Computed values

Ti4GeB4N (space group R-3m) | r2SCAN meta-GGA | ρ(300 K): 24 μΩ·cm
Cs4TlZr7Ti4Nb7O42 (space group P1) | r2SCANh | computed energy band gap: 4.5 eV
ZnIn(AsO4)F2 (space group Pna21) | HSE06 hybrid DFT | wavenumber of the strongest Raman band above 50 cm⁻¹ at the HSE06 level: 853 cm⁻¹ | Raman scattering efficiency of the strongest peak above 50 cm⁻¹ (HSE06): 72.4 10⁻⁹ per cm and steradian | total Raman scattering efficiency above 50 cm⁻¹ (HSE06, LO modes excluded): 287.2 10⁻⁹ per cm and steradian | integrated intensity of the strongest Raman mode normalized to the total spectral area, calculated with HSE06: 25 % | ω_max(Γ) in HSE06 without LO-TO splitting: 872 cm⁻¹
Ba2NbO4 (space group I4/mmm) | r2SCAN meta-GGA | absolute reflectance anisotropy between polarizations at 633 nm: 10 points | mean imaginary relative permittivity ε″ due to interband transitions in the 800–2500 nm range: 3.0 | volume-normalized absorption cross-section of a small spherical particle in water, averaged over λ = 700–1350 nm: 24.8 μm² per μm³ | volume-normalized absorption cross-section of a small spherical particle in water, averaged over λ = 400–700 nm: 2.8 μm² per μm³
Nb4ZnGa9 (space group Cmmm) | DFT (PBEsol) | net magnetic moment μ: 0.0 Bohr magnetons per atom
Y2Zr4O11 (space group Cm) | G0W0 from r2SCAN (with r2SCAN's spin-orbit coupling added) | computed direct QP gap (G₀W₀+SOC): 6.29 eV | computed Eg,dir − Eg (G0W0+SOC): 0.20 eV
KBaHfNbO6 (space group F-43m), temperature: 300 | r2SCAN meta-GGA | max. principal κL (300 K, BTE, r2SCAN): 7.50 W/mK | average lattice thermal conductivity κL at 300 K without isotope scattering (Boltzmann transport equation, r2SCAN): 7.57 W/mK | four-phonon contribution to the total scattering rate of heat-carrying phonons at 300 K (BTE, r2SCAN): 11.0 % | phonon mean free path at 50% cumulative lattice thermal conductivity at 300 K (BTE, r2SCAN): 14.7 nm | κL along a at 300 K (BTE, r2SCAN): 7.50 W/mK | κph(300 K) parallel to b from the Peierls–Boltzmann equation at the r²SCAN level: 7.50 W/mK
Ge2SbO6 (space group P-31m), (10-12) surface | r2SCAN+rVV10 | electron work function: 5.7 eV
MgSiF6 (space group P312) | r2SCAN meta-GGA | net magnetic moment μ: 0.0 Bohr magnetons per atom
CaAu5 (space group F-43m), (111) surface, another cut | r2SCAN meta-GGA | surface energy: 0.9 J/m²
Cd3ZnTe4 (space group P-43m) | r2SCAN+rVV10 | formation energy: -0.5 eV per atom
LiGa3N3H (space group P3m1) | HSE06 hybrid DFT | formation energy: -0.5 eV per atom
CaGeSI (space group P-3m1) | r2SCAN+rVV10 | crystallographic density Dx: 3.82 g/cc | energy above the convex hull of competing phases: 35 meV/atom | cohesion energy: 4.07 eV per atom | Fermi-level density of states: 0.01 per eV per atom
Zn4B6O13 (space group I-43m) | HSE06 hybrid DFT | computed min. direct gap: 5.66 eV; vs measured: band gap 5.8 eV
Sc8O7 (space group P-3m1) | r2SCAN meta-GGA | net magnetic moment μ: 0.0 Bohr magnetons per atom
Zr5Ni4P4 (space group I4/m) | linear response in r2SCAN | total EPC strength: 0.34